Simulation summary

* m-hafnium(IV) oxide, Li in an interstitial position, charge 0, spin 1/2, about C1 symmetry, nucleus: Hf with 7 O at 2.05 to 2.23 Å, 3.3 Å from the atom with the most spin: r2SCAN on HSE06 geometries (remark: hardly checked against measurements for such a metal; this charge is never the stable one; the orbital term is left out, and may be large; the isotropic part lacks core polarization) ¹⁷⁷Hf isotropic hyperfine parameter a_iso 13.3 MHz, ¹⁷⁷Hf anisotropic hyperfine parameter b (A∥ = a + 2b) -0.83 MHz